{"formula": "Zr5Sn3S", "sg": "P6_3/mcm", "xc": "phonons alone in r2SCAN, at 300 K", "electron MFP at 300 K [nm]": 7.1}
{"formula": "LaBeGe", "sg": "P-6m2", "xc": "DFT (r2SCAN)", "max. atomic moment [Bohr magnetons]": 0.21, "spontaneous magnetization [T]": 0.14, "magnitude of the spin polarization at the Fermi level [%]": 33, "ferromagnetic stabilization energy relative to the lowest competing magnetic order [meV per magnetic atom]": 50.9}